Calculated properties

compound & case & functional & remark & change in enthalpy on reaction, ΔH, at 298 K [eV] \\
\hline
reaction Ru(cod)(CO)3(g) + 19 H2O(g) → Ru(s) + 11 CO2(g) + 25 H2(g) & cod: 1,5-cyclooctadiene & ωB97M(2) with measured sublimation enthalpies & the same calculation in ωB97M-V missed its lab check & 6.96 \\
Mo(s) formation from Mo(PF$_3$)$_6$(g) and 18 H$_2$(g) with 6 PH$_3$(g) and 18 HF(g) as by-products & - & ωB97M(2) with measured sublimation enthalpies & the same calculation in ωB97M-V missed its lab check & 11.47 \\
the reaction Rh(CH2CHCHCH2)Cp(g) + 18 N2O(g) → Rh(s) + 9 CO2(g) + 11/2 H2(g) + 18 N2(g) & - & CCSD(T) with measured sublimation enthalpies & - & -55.19 \\